SiH3SiH2 on the CO-modified NiSi2(111) slab (silicon termination, initial CO surface density 7.8 per nm²) (1.15 nm² cell) was studied in rev-vdW-DF2 (remark: an adsorbed state may be short-lived; the layer has a lower arrangement that the search missed; the layer is metastable), where its minimum Si(ads)-Si(surf) bond distance equals 2.35 Å, its longest silicon-hydrogen bond length in the adsorbate equals 1.50 Å and its d(Si–Si) in the adsorbate equals 2.36 Å. Within rev-vdW-DF2, SiBrCH3 adsorbed on Si-terminated ZrSi2(021) (axes c < a < b) is found to have a minimum Si(ads)-Si(surf) bond distance of 2.41 Å, a nearest surface Zr distance from adsorbate Si of 3.29 Å, an adsorbate C–H bond length of 1.10 Å, an adsorbate C–Si bond length of 1.89 Å and an adsorbate Si–Br bond length of 2.32 Å.